Calculated properties

Crystal; Space group; System; Theory; Remark; Result
C; Fd-3m; Ni on C's site, charge +1, spin 1/2, about C2v symmetry, nucleus: C with 4 C at 1.53 to 1.55 Å, 3.84 Å from the atom with the most spin, mean of 4 alike; r2SCAN on HSE06 geometries; in a test radical the isotropic part was over 25% off the all-electron value; "isotropic HFCC for ¹³C 13.2 MHz; ¹³C anisotropic hyperfine parameter b (A∥ = a + 2b) 2.25 MHz"
4H-silicon carbide; -; chlorine-phosphorus pair (ClC–PSi), 4H polytype, charge -1, spin 1/2, on the hexagonal site of C and the quasi-cubic site of Si, about C1 symmetry, nucleus: C with 4 Si at 1.88 to 1.90 Å, 4.42 Å from the atom with the most spin; PBEsol on HSE06 geometries; -; "isotropic HFCC for ¹³C 25.0 MHz; ¹³C anisotropic hyperfine parameter b (A∥ = a + 2b) 1.36 MHz; local spin population from Voronoi analysis 0.015 electrons"